Calculated properties

NiRhTaO6 in P42nm, at 600 K | r²SCAN+U | intragranular κ_lat along the a axis (grain size 100 nm) 2.4 W/(m K) | phonon thermal conductivity in the b direction inside one 100 nm grain 2.4 W/(m K) | c-axis κph within one 100 nm crystallite 2.4 W/(m K)
Cr3MoSe8 in Pm, at 300 K | r²SCAN+rVV10 (remark: metallic, and in good metals electrons carry most of the heat; the lattice part leaves out scattering by electrons, so may be too high) | intragranular κ_lat along the a axis (grain size 100 nm) 14 W/(m K) | phonon thermal conductivity in the b direction inside one 100 nm grain 18 W/(m K) | c-axis κph within one 100 nm crystallite 0.85 W/(m K)